Computed values

- Pd5Pt2 (No. 12), (0 0 1) surface, d_slab = 6.1 Å: HSE12s E_vac − EF 4.9 eV
- Fe4MoTa, (10-10) thin film, thickness ≈ 8 Å, Co substituted for the outermost Fe: GGA-PBEsol E_vac − EF 4.4 eV
- TiZn3Zr2, (101) thin film, t_film ≈ 12 Å, surface ∥ parent {310}_cubic: GGA-PBEsol E_vac − EF 4.0 eV
- La3Sn2Zn2 (No. 71), (1 0 0) surface, d_slab = 8.9 Å: r2SCAN meta-GGA E_vac − EF 3.3 eV
- GeLaPd2Sb (No. 129), (1 1 0) surface, d_slab = 8.9 Å: HSE12 E_vac − EF 4.2 eV
- AgCuScY (No. 99), (1 1 0) surface, d_slab = 4.8 Å: HSE06 hybrid DFT E_vac − EF 3.4 eV
- MoRuV (No. 129), (1 0 0) surface, d_slab = 6.0 Å: GGA-PBEsol E_vac − EF 4.0 eV
- CaScSe2, (100) thin film, ~8 Å thick ({110} of the parent cubic lattice), outermost Ca replaced by Ba: WC E_vac − EF 2.1 eV
- CoPtZr4 (No. 124), (1 0 1) surface, d_slab = 4.1 Å: HSE06 hybrid DFT E_vac − EF 3.5 eV
- Co5Cu2 (No. 166), (11-20) surface, d_slab = 6.2 Å: DFT-LDA E_vac − EF 4.5 eV
- Al3PdSr (No. 107), (1 0 0) surface, d_slab = 8.7 Å: r²SCAN+rVV10 E_vac − EF 3.8 eV
- IrV9 (No. 12), (0 1 0) surface, d_slab = 8.4 Å: BEEF-vdW E_vac − EF 4.8 eV
- Al3CoNi (No. 44), (0 1 0) surface, d_slab = 3.6 Å: GGA-PBEsol E_vac − EF 4.4 eV
- ditantalum silicide (Ta2Si) (No. 62), (1 0 0) surface, d_slab = 13.4 Å: GGA-PBEsol E_vac − EF 3.8 eV
- AgMg2Y (No. 216), (1 1 0) surface, d_slab = 9.9 Å: HSEsol+SOC E_vac − EF 3.4 eV
- Au2SbTe (No. 166), (11-20) surface, d_slab = 6.1 Å: HSE06 hybrid DFT E_vac − EF 4.4 eV